Simulation summary

We ran r²SCAN+rVV10 on tetragonal RhPt2Sn (P4/mmm, no. 123) and found that its E_form is -0.41 eV/atom.